Computed values

compound	symmetry	system	functional	cleavage energy E_cl [J/m2]
PtS₂	Pbca	2D slab, 3-layer	SCAN+rVV10	0.3
PbFAt	P4/nmm	2D slab, number of layers: 1	r2SCAN+rVV10	0.3
WSnS₄	Pmmn	2D slab, number of layers: 1	r2SCAN+rVV10	0.3
Hf3ZrS8	R-3m	sheet, 1 layer	rev-vdW-DF2	0.3
Ti3VTe8	R-3m	sheet, 1 layer	rVV10	0.4
C₃NH₅Br	P1̄	2D slab, number of layers: 1	rVV10	0.3
Sn₂TeSe₆	C2/m	2D slab, 2-layer	rVV10	0.4
GaBNP	C2/m	2D slab, 2-layer	rVV10	0.5